Calculated properties

## α-bismuth tetratitanate, O vacancy, Wyckoff site 8f, x = 0.18, y = 0.26, z = 0.72, optimal growth conditions for forming this defect
r2SCAN with HSE06 band edges results
remark: further charges may be stable
ΔHf (EF = E_VBM + Eg/2): -0.26 eV

## magnesium tetraboride (space group #62), (001) facet, outermost layer 2 B, subsurface MgB2, from the bulk band edges
HSE06 results
CBM depth below vacuum: 3.62 eV

## HfGe2O6 (space group #15), O vacancy, 8f site at (0.13, 0.49, 0.95)
r2SCAN with HSE06 band edges results
(2+/0) charge transition level above the VBM: 2.88 eV
(2+/0) charge transition level below the CBM: 3.09 eV
(0/-) charge transition level above the VBM: 4.92 eV
(0/-) charge transition level below the CBM: 1.04 eV
(-/2-) charge transition level above the VBM: 5.00 eV
(-/2-) charge transition level below the CBM: 0.96 eV

## Y4Hf3O12 (space group #2), Cl incorporated on the O sublattice, on the 2i (0.48, 0.12, 0.41) site
HSE06 results
remark: further charges may be stable
(+/0) charge transition level above the VBM: 4.94 eV
(+/0) charge transition level below the CBM: 1.17 eV
(0/-) charge transition level above the VBM: 4.95 eV
(0/-) charge transition level below the CBM: 1.17 eV

## α-Al2O3 (space group R-3c), Hf on Al's site next to Si on Al's site
r²SCAN results
metastable (2+/+) charge transition level above the VBM: 5.20 eV
metastable (+/0) charge transition level above the VBM: 4.14 eV
metastable (0/-) charge transition level above the VBM: 6.93 eV
metastable (-/2-) charge transition level above the VBM: 6.34 eV
metastable (2-/3-) charge transition level above the VBM: 7.05 eV

## Ba3HfF10 (space group Cmcm), Ta on Hf's site
HSE06 results
(+/0) charge transition level above the VBM: 5.94 eV
(+/0) charge transition level below the CBM: 3.01 eV
(0/-) charge transition level above the VBM: 8.53 eV
(0/-) charge transition level below the CBM: 0.43 eV

## RbInS2 (space group C2/c), (110) surface, ending in 2 S over In, from the bulk band edges
r2SCAN+rVV10 results
CBM depth below vacuum: 3.00 eV

## K2NiF4-type dicalcium silicate, (101) facet, outermost layer half a layer of Ca, subsurface O, from the bulk band edges
HSE06 results
CBM depth below vacuum: -2.03 eV

## BaMn3(PO4)3 (space group #74), (010) facet, outermost layer half a layer of O, subsurface half a layer of BaPO2, half a layer of O and MnO2, from the bulk band edges
HSE06 results
E_vac − E_VBM: 6.76 eV

## (Ga0.9375Y0.0625)2Se3 (space group #9), random substitutional alloy
r²SCAN results
mixing energy: 10.1 meV per atom
symmetric Margules parameter W: 0.429 eV per shared site
ρ_calc: 4.87 g/cm3
excess volume relative to Vegard's law: -0.6 %

## PtIn6Ge2O9 (space group Fm-3m), interstitial H, in the growth that favours it most
r2SCAN with HSE06 band edges results
charge-state +1 formation energy (EF at the VB maximum): 0.04 eV
charge-state -1 formation energy (EF at the VB maximum): 4.48 eV

## GeO2, F migration by the interstitial mechanism, rutile, charge +1
CCSD(T) embedded in RPA+ results
remark: this method missed its lab check
migration energy Em parallel to [1 -1 0]: 1.85 eV